DFT results

When AcCs2LaSe4 (P2/m) is calculated with HSE06, the lowest optical phonon frequency at Γ (imaginary shown as negative) is 42.13 cm^-1. We ran PBEsol+D4 on ORb6Te2 (P-3m1) and found that its lowest optical phonon frequency at Γ (imaginary shown as negative) is 26.33 cm^-1, its direction-averaged optical dielectric constant is 4.236 and its isotropically averaged refractive index n(λ → ∞) is 2.058. We ran PBEsol on AsB6P2Sb3 (P3m1) and found that its lowest optical phonon frequency at Γ (imaginary shown as negative) is 65.68 cm^-1. We ran GFN1-xTB (tight binding) on Pb4SSe2Te (R3m) (pressurized to 6 GPa) and found that its lowest optical phonon frequency at Γ (imaginary shown as negative) is 45.94 cm^-1. When LaCu2SiAs (I4mm) is calculated with PBEsol, the lowest optical phonon frequency at Γ (imaginary shown as negative) is -43.46 cm^-1. When CsBi2F7 (Cmmm) (at 5 GPa) is calculated with r²SCAN, the lowest optical phonon frequency at Γ (imaginary shown as negative) is -115.3 cm^-1, the direction-averaged optical dielectric constant is 2.816 and the isotropically averaged refractive index n(λ → ∞) is 1.678. We ran PBEsol on O12WY6 (R-3) ((11-20) plane strained biaxially by -1.5%) and found that its lowest optical phonon frequency at Γ (imaginary shown as negative) is 108.3 cm^-1, its direction-averaged optical dielectric constant is 4.642 and its isotropically averaged refractive index n(λ → ∞) is 2.155. When Al4TaY (F-43m) is calculated with PBEsol, the lowest optical phonon frequency at Γ (imaginary shown as negative) is 108.4 cm^-1. We ran PBEsol on Hf2Sn (I4/mmm) (with the lattice vectors of Ti2Sn) and found that its lowest optical phonon frequency at Γ (imaginary shown as negative) is 174.6 cm^-1, its phonon-limited basal-plane resistivity at 300 K is 34.99 μΩ·cm, its phonon-induced electrical resistivity in the c direction at 300 K is 20.40 μΩ·cm, its electron-phonon coupling parameter is 0.209 and its electronic MFP λe (T = 300 K) is 10.21 nm. When ZnHg3Te4 (R3m) is calculated with MACE-MPA-0 (machine-learned potential), the lowest optical phonon frequency at Γ (imaginary shown as negative) is 21.43 cm^-1. We ran PBEsol on As4Ga5P (I-4m2) (ε_biax = +1.6% in the (001) plane, all other strains zero) and found that its lowest optical phonon frequency at Γ (imaginary shown as negative) is 60.80 cm^-1. We ran r²SCAN on Ni5Pd (Cmmm) and found that its lowest optical phonon frequency at Γ (imaginary shown as negative) is 151.7 cm^-1. We ran r²SCAN+D3(BJ) on LiAuF4 (I4/mcm) and found that its lowest optical phonon frequency at Γ (imaginary shown as negative) is -71.78 cm^-1, its direction-averaged optical dielectric constant is 2.755 and its isotropically averaged refractive index n(λ → ∞) is 1.660. We ran PBEsol on Ca2GaNPt (P4/mmm) and found that its lowest optical phonon frequency at Γ (imaginary shown as negative) is 30.32 cm^-1. When L21 HfPd2Sn ((001) plane strained biaxially by -0.8%) is calculated with SevenNet-l3i5 (machine-learned potential), the lowest optical phonon frequency at Γ (imaginary shown as negative) is 58.12 cm^-1. When PbS2 (P4_2/mnm) is calculated with PET-OMat-S (machine-learned potential), the lowest optical phonon frequency at Γ (imaginary shown as negative) is -74.81 cm^-1. When Au2BiCs4P (Amm2) is calculated with PET-MAD-S 1.6 (machine-learned potential), the lowest optical phonon frequency at Γ (imaginary shown as negative) is 29.74 cm^-1. When C49 Ge2Hf ((010) plane strained biaxially by -4.5%) is calculated with r²SCAN, the lowest optical phonon frequency at Γ (imaginary shown as negative) is 80.42 cm^-1. We ran PBEsol on CdSc2Zr2 (I4/mmm) and found that its lowest optical phonon frequency at Γ (imaginary shown as negative) is 84.27 cm^-1, its phonon-limited basal-plane resistivity at 300 K is 49.34 μΩ·cm, its phonon-induced electrical resistivity in the c direction at 300 K is 114.5 μΩ·cm, its electron-phonon coupling parameter is 0.578 and its electronic MFP λe (T = 300 K) is 3.159 nm. When AlN (F-43m) (+2.4% shear deformation between [001] and [110]) is calculated with r²SCAN, the lowest optical phonon frequency at Γ (imaginary shown as negative) is 654.0 cm^-1. When Pb4STe3 (C2/m) is calculated with PBEsol, the lowest optical phonon frequency at Γ (imaginary shown as negative) is 34.60 cm^-1. We ran r²SCAN on Pd2Ta (Immm) ((001) plane strained biaxially by +3.6%) and found that its lowest optical phonon frequency at Γ (imaginary shown as negative) is 99.18 cm^-1. We ran PBEsol on GeSi (R-3m) (ε_biax = +3% in the (11-20) plane, all other strains zero) and found that its lowest optical phonon frequency at Γ (imaginary shown as negative) is 56.51 cm^-1. When Al2Se3 (R-3c) is calculated with r²SCAN, the lowest optical phonon frequency at Γ (imaginary shown as negative) is 115.6 cm^-1.